First-principles data

When the ligand transfer F* + SiCl(CH3)3 → Cl* + SiF(CH3)3, which hands Cl to a top Si atom (originally bonded to 3 O and 1 F) on α-cristobalite SiO₂(101) with 4.9 × 10¹⁴ F atoms per cm² (1.63 nm² cell) is calculated with ωB97M-V//r2SCAN+rVV10 with a CCSD(T) cluster correction (remark: not checked against measurements), the adsorption energy of the unreacted molecule (negative = exothermic) is -0.45 eV, the overall reaction energy, separated reactants to separated products is 0.16 eV, the ΔE from separated reactants to adsorbed products, prior to desorption is -0.18 eV and the E_des of the gaseous product is 0.34 eV.

We ran rev-vdW-DF2//r2SCAN+rVV10 on the reaction GeCl2(g) + Cl* → GeCl3* (insertion in a surface bond) at a surface Ge atom next to Ge on Cl-covered Si(001)-2×1 (2.36 nm² cell) (remark: not checked against measurements) and found that its precursor-state adsorption energy before reaction (negative = bound) is -0.34 eV and its energy of the product relative to the separated reactants is -0.37 eV.

When the reaction Si-H* + AlCl3 → Si-AlCl2* + HCl (ligand exchange on a hydrogen-ended surface) on H-saturated Si(100)-(2×1) dimer surface, one H per dimer atom (1.18 nm² cell) is calculated with ωB97M-V//r2SCAN+rVV10 (remark: not checked against measurements), the precursor-state adsorption energy before reaction (negative = bound) is -0.77 eV, the reaction energy ΔE, separated reactants → separated products is 0.97 eV, the energy of the adsorbed products relative to the separated reactants, before desorption is 0.47 eV and the product desorption energy is 0.50 eV.

We ran r2SCAN+rVV10 on the reaction N-H* + SiH(NMe2)3 → N-Si(NMe2)3* + H2 (first ligand exchange) on β-Si₃N₄(0001) surface with 6.0 NH₂/nm² and 6.0 NH/nm² (1.50 nm² cell) (remark: not checked against measurements) and found that its precursor-state adsorption energy before reaction (negative = bound) is -0.63 eV, its reaction energy ΔE, separated reactants → separated products is -0.71 eV and its energy of the adsorbed products relative to the separated reactants, before desorption is -0.17 eV.

When the reaction SiMe3(NMe2) → SiMe3* + NMe2* (dissociative adsorption) on bare amorphous HfO2 (1.19 nm² cell) is calculated with r2SCAN+rVV10 (remark: not checked against measurements; one patch of a glass that a learned potential made), the energy of adsorption of the unreacted species (exothermic taken as negative) is -1.77 eV, the energy of reaction from isolated reactants to product is -2.39 eV and the reaction energy (from the separated reactants to the product, at the best site found) is -2.70 eV.